Computed values

Within MACE-MPA-0 (machine-learned potential), tetragonal Nb2LaBaO6 in P4/mmm is found to have a bulk modulus B of 183 GPa. monoclinic Fe2As2O7 in C2/m was studied in PBEsol, where its bulk modulus B equals 134 GPa. triclinic Sn2LiCl5 in P1 was studied in PBEsol, where its bulk modulus B equals 12 GPa. Within PBEsol, orthorhombic ZrBa6Se5S3 in Fmm2 is found to have a bulk modulus B of 40 GPa. trigonal CaSr2Se3 in P-3m1 was studied in MACE-MPA-0 (machine-learned potential), where its bulk modulus B equals 45 GPa. Within PBEsol, LaHg3Al in I4mm is found to have a bulk modulus B of 76 GPa. tetragonal Ni2MgB2 in I4/mmm was studied in MACE-MPA-0 (machine-learned potential), where its bulk modulus B equals 170 GPa. Within PET-OMat-S (machine-learned potential), cubic AuLaNaSb in F-43m is found to have a bulk modulus B of 46 GPa. tetragonal ZnIn2Zr in I4/mmm was studied in HSE06, where its bulk modulus B equals 88 GPa. AgTeS in P1 was studied in PBEsol, where its bulk modulus B equals 35 GPa. SnGeS4 in I-4 was studied in PBEsol, where its bulk modulus B equals 17 GPa. Within PBEsol, Zr6CuAg in Pm-3 is found to have a bulk modulus B of 110 GPa.